First-principles data

TlTaOBr2Cl2 in C2 by r²SCAN+rVV10 -> monolayer EA 5.00 eV, monolayer thickness t (top to bottom atomic plane) 3.71 Å, bulk interlayer spacing 5.99 Å, shortest interlayer contact distance d_min 3.68 Å
ScInSe3 in Cmc21 by r²SCAN+rVV10 -> monolayer EA 5.36 eV, monolayer thickness t (top to bottom atomic plane) 6.38 Å, bulk interlayer spacing 9.60 Å, shortest interlayer contact distance d_min 3.82 Å
Au₂GeS₃ in Cmc2₁, orthorhombic by r²SCAN+rVV10 -> monolayer EA 4.01 eV, monolayer thickness t (top to bottom atomic plane) 3.81 Å, bulk interlayer spacing 5.76 Å, shortest interlayer contact distance d_min 3.48 Å
As₂Se₂Te in R3̄m, rhombohedral by r²SCAN+rVV10 -> monolayer EA 4.75 eV, monolayer thickness t (top to bottom atomic plane) 6.71 Å, relaxation strain of the exfoliated layer -0.6 %, bulk interlayer spacing 9.49 Å, shortest interlayer contact distance d_min 3.59 Å
Mg(NO₃)₂·2H₂O in P2₁/c, monoclinic by r²SCAN+rVV10 -> monolayer EA 3.23 eV, monolayer thickness t (top to bottom atomic plane) 4.35 Å, bulk interlayer spacing 5.68 Å, shortest interlayer contact distance d_min 1.94 Å
Nd(NH₂SO₃)₃·2H₂O in P1̄, triclinic by r²SCAN+rVV10 (remark: 4f levels left out) -> monolayer EA 1.23 eV, monolayer thickness t (top to bottom atomic plane) 7.60 Å, bulk interlayer spacing 7.88 Å, shortest interlayer contact distance d_min 1.83 Å
CdI₂ (cadmium diiodide) in P3̄m1, trigonal by r²SCAN+rVV10 -> monolayer EA 3.73 eV, monolayer thickness t (top to bottom atomic plane) 3.44 Å, relaxation strain of the exfoliated layer 0.0 %, bulk interlayer spacing 6.90 Å, shortest interlayer contact distance d_min 4.24 Å
VF₄ (vanadium(IV) fluoride) in Pmna, orthorhombic by r²SCAN+U+rVV10 -> monolayer EA 6.78 eV, monolayer thickness t (top to bottom atomic plane) 2.99 Å, bulk interlayer spacing 4.81 Å, shortest interlayer contact distance d_min 2.70 Å
C₅H₂N₂O₆U in C2/c, monoclinic by r²SCAN+rVV10 -> monolayer EA 5.07 eV, monolayer thickness t (top to bottom atomic plane) 3.52 Å, bulk interlayer spacing 4.15 Å, shortest interlayer contact distance d_min 2.72 Å
ordered Hf₀.₇₅Zr₀.₂₅S₂ in R3̄m, rhombohedral by r²SCAN+rVV10 -> monolayer EA 5.17 eV, monolayer thickness t (top to bottom atomic plane) 2.88 Å, relaxation strain of the exfoliated layer 0.0 %, bulk interlayer spacing 6.00 Å, shortest interlayer contact distance d_min 3.76 Å
InO₃Sb in R3̄, rhombohedral by r²SCAN+rVV10 -> monolayer EA 1.99 eV, monolayer thickness t (top to bottom atomic plane) 4.21 Å, relaxation strain of the exfoliated layer -0.2 %, bulk interlayer spacing 6.67 Å, shortest interlayer contact distance d_min 3.85 Å
AcBrH₂ in P3̄m1, trigonal by r²SCAN+rVV10 -> monolayer EA 3.45 eV, monolayer thickness t (top to bottom atomic plane) 7.67 Å, relaxation strain of the exfoliated layer 0.0 %, bulk interlayer spacing 10.74 Å, shortest interlayer contact distance d_min 3.92 Å
Cl₆IrMg in C2, monoclinic by r²SCAN+rVV10 -> monolayer EA 6.96 eV, net magnetic moment of the monolayer 1 μB per formula unit, monolayer thickness t (top to bottom atomic plane) 2.75 Å, bulk interlayer spacing 5.66 Å, shortest interlayer contact distance d_min 3.49 Å
ZrSe2 in P-6m2, layer: kind 3 of 3 by r²SCAN+rVV10 -> monolayer EA 5.15 eV, monolayer thickness t (top to bottom atomic plane) 3.13 Å, relaxation strain of the exfoliated layer 1.4 %, bulk interlayer spacing 6.42 Å, shortest interlayer contact distance d_min 3.79 Å
Cu2WSe4 in I-42m by r²SCAN+rVV10 -> monolayer EA 3.96 eV, monolayer thickness t (top to bottom atomic plane) 2.81 Å, relaxation strain of the exfoliated layer 0.0 %, bulk interlayer spacing 5.40 Å, shortest interlayer contact distance d_min 3.78 Å
ITe₄V in P1̄, triclinic by r²SCAN+rVV10 -> monolayer EA 4.51 eV, monolayer thickness t (top to bottom atomic plane) 4.36 Å, bulk interlayer spacing 6.84 Å, shortest interlayer contact distance d_min 3.74 Å